Task: estimate the hybrid DFT (HSE06) result for Ti replacing Hf next to a N interstitial in monoclinic HfO2 (total spin moment of 0 μB in the -1 charge state and 1 μB in the -2 charge state, with a metastable structure in the -2 charge state) (remark: one charge is never the lowest (negative U); one vibration describes it poorly; such barriers missed their lab check, and real ones can be far lower).
Answer: classical electron capture barrier at charge -1 from the configuration coordinate diagram 0.11 eV and Marcus barrier height for electron trapping at the defect with charge -1 0.05 eV